{"formula": "methylated a-SiO2 representing SiOCH, with surface densities of 2.8 nm⁻² for Si-CH3 and 1.4 nm⁻² for OH", "case": "reaction O-H* + SiH3(NiPr2) → O-SiH2(NiPr2)* + H2 (SiH3(NiPr2) = (diisopropylamino)silane), 1.45 nm² periodic slab, gas held at 10 Pa", "xc": "transition-state theory on ωB97M-V//r2SCAN+rVV10", "remark": "r2SCAN+rVV10 missed its lab check on sticking probabilities; one patch of a glass that a learned potential made; the slab may have a lower form; with estimated vibrations", "log10 of the rate constant of the reaction from the adsorbed state in s⁻¹ (250 °C)": -4.0}